Simulation summary

compound	space group	system	functional	remark	result
monoclinic Cs₂NaInI₄	P2/m	-	DFT (LDA)	-	calculated smallest valence-to-conduction band gap at the same k-point 2.634 eV
monoclinic BaAs₃	C2/m	-	WC	-	calculated band-gap energy 0.0 eV
rhombohedral Na₂PbSnCl₆	R3	-	DFT-r2SCAN	-	direction-averaged optical dielectric constant 3.362; direction-averaged n(0) 1.833; birefringence n_∥ − n_⊥ relative to the optic axis -0.005
trigonal Ba₂TiMnSe₆	P3̄m1	+1.5% (0001) biaxial strain	r²SCAN+SOC	not the ground state	DOS within ~0.2 eV of E_F 0.221 states/eV per atom; maximum spin magnetic moment on a single atom 3.284 Bohr magnetons; largest magnitude of the atomic orbital moment μ_L 0.028 Bohr magnetons
cubic CsKSe	F4̄3m	-	TASK	-	electron effective mass 0.41 m₀
tetragonal SrPdCuGe₂	I4̄m2	-	DFT-r2SCAN	-	formation energy from the elements -0.6 eV/atom
Zr4AsP	Imma	-	DFT-HSE06	-	DOS within ~0.4 eV of E_F 0.450 states/eV per atom; ω_max(Γ) of the simulation cell 322.8 1/cm; ΔE_mix vs. P4/nmm Zr₂As and P4/nmm Zr₂P 7.120 meV per atom
tetragonal PdAg₃	I4/mmm	-	DFT-r2SCAN	-	formation energy from the elements -0.1 eV/atom
Cs2AuCl	Cmcm	-	SCAN+rVV10	-	m_h* (harmonic average over directions) 0.560 m₀
LiFeTi2O6	R3	-	Hartree-Fock	not the ground state	magnetic moment per atom 0.5 μB/atom
tetragonal barium tungstate	-	-1% (001) biaxial strain	optB88-vdW	-	total energy per atom referenced to zero strain 1.266 meV per atom; average of the two in-plane principal stresses (tension taken as positive) -1.216 GPa
rhombohedral Ni₃Cu₂	R3̄m	at 8 GPa	EAM (force field)	without LO-TO splitting	highest-frequency Γ mode without LO–TO splitting 322 1/cm
rhombohedral Ba₂SrSc₄O₉	R3̄m	-	DFT-PBEsol	-	direction-averaged optical dielectric constant 4.674; direction-averaged n(0) 2.162; birefringence n_∥ − n_⊥ relative to the optic axis 0.079
trigonal BePb₂SSe₂	P3̄m1	-	DFT-PBEsol	-	DOS within ~0.2 eV of E_F 0.077 states/eV per atom; stiffness matrix element C11 61.49 GPa; stiffness matrix element C12 65.61 GPa; stiffness matrix element C13 55.44 GPa; stiffness matrix element C33 116.1 GPa; stiffness matrix element C44 33.14 GPa
rhombohedral Ca₂RhZn₃	R3̄m	-	vdW-DF-C09	-	volume 18 A^3/atom
Ca2Rh3Mg	R-3m	-	PET-OMat-S (machine-learned potential)	-	stiffness matrix element C44 25.39 GPa; Poisson's ratio ν_H in the Hill approximation 0.338; longitudinal wave velocity of the polycrystalline aggregate 4.670 km s⁻¹; transverse sound velocity v_t of the polycrystalline aggregate 2.312 km s⁻¹; elastic Debye temperature θ_D 289.5 K
hexagonal NaBC	P6₃/mmc	-	TM	-	photon energy at which the absorption coefficient reaches 10 μm⁻¹ 1.434 eV; reflectivity at 589 nm 29.86 %; refractive index at 589 nm 2.998; Im(ñ) at 589 nm 1.056; refractive index at 193 nm 1.729; Im(ñ) at 193 nm 1.381
4H-zinc sulfide	P6₃mc	+0.5% [0001] uniaxial strain	DFT-PBEsol	-	total energy per atom referenced to zero strain 0.062 meV per atom; uniaxial normal stress (compression negative) 0.621 GPa
InGaAl2Sb4	P-4m2	-	TASK	-	electron effective mass 0.14 m₀
In3Ga3Sb5As	P3m1	-	DFT-PBEsol	without LO-TO splitting	highest-frequency Γ mode without LO–TO splitting 212 1/cm
cubic BaSrAuAs	F4̄3m	-	MS2	-	formation energy from the elements -0.9 eV/atom
La2CN2O2	P-3m1	-	DFT-r2SCAN	-	volume 17 A^3/atom
LaPtAl4Ge2	R-3m	on the lattice of LaNiAl4Ge2	optPBE-vdW	-	DOS within ~0.2 eV of E_F 0.235 states/eV per atom
orthorhombic LaAgCuZn₃	Amm2	-	DFT-PBEsol	-	DOS within ~0.4 eV of E_F 0.484 states/eV per atom